Formula; Space group; System; Functional; Result
InRh3Ca2; R-3m; (10-11)-oriented surface; r²SCAN; work function 2.64 eV
HfGeS3; R3c; (11-20)-oriented surface; r2SCAN+rVV10; surface energy 0.61 J/m²